Calculated properties

[rigid-ion Morse (force field)] Mg2GeO4 (Fd-3m), -1% biaxial strain in the (001) plane: energy relative to the unstrained cell = 1.732 meV/atom, mean in-plane stress, positive in tension = -2.723 GPa
[GGA-PBEsol] SiO2 (C2, monoclinic), +1.5% strain along the [100] axis, no transverse cell relaxation: energy relative to the unstrained cell = 1.070 meV/atom, uniaxial stress, positive in tension = 1.353 GPa